First-principles data

compound & space group & method & result \\
\hline
Cl6 Rb1 Sn1 Tm1 & P312, no. 149 & r2SCAN+rVV10 & ab-plane effective electron mass 2.4 m0; m$_e$* along c 3.3 m0 \\
B6 Cr1 H16 & P$\bar{1}$, no. 2 & r2SCAN+rVV10 & conduction-band effective mass at 10° to the b direction 1.8 m0; effective mass m$_n$* for electrons 23° away from the a axis 8.5 m0; electron m* at 17° relative to [111] 25 m0 \\
As4 At1 Fr1 O6 & P6/mmm, no. 191 & r2SCAN+rVV10 & ab-plane effective electron mass 0.30 m0; m$_e$* along c 1.0 m0 \\
C14H15N5O & P-1 & r2SCAN+rVV10 & electron m* at 7° relative to [1$\bar{1}$1] 6.8 m0; m$_e$* (26° from a*) 46 m0 \\